Calculated properties

Na2Ca2PAs (space group P4mm) / PBEsol+D3 / calculated minimum direct band gap: 1.267 eV